With r²SCAN, we obtain for NdMn6Sn6 [Immm] an enthalpy of formation of -0.2 eV atom⁻¹.
With r2SCAN+rVV10, we obtain for NaLiCaCl4 [Cc] a mean atomic volume of 24 Å3/atom.
With GGA-PBE, we obtain for orthorhombic NH3BH3 (amminetrihydridoboron) [Pmn21] a calculated band gap of 6.0 eV.
Calculations on trigonal Li3RhO3 [P-31c] with r²SCAN yield a mean atomic volume of 9 Å3/atom.
With HSE, we obtain for tetragonal Fr4TlIBr4 [P4mm] a calculated minimum direct band gap of 4.06 eV.
With r²SCAN, we obtain for orthorhombic YCo2In [Pmma] a mean atomic volume of 18 Å3/atom.
Calculations on MoGaGe [Fdd2] with r²SCAN yield a bulk modulus B of 173 GPa.
Calculations on tetragonal ordered K0.5Na2.5Bi [I41/amd] with r2SCAN+rVV10 yield an enthalpy of formation of -0.5 eV atom⁻¹.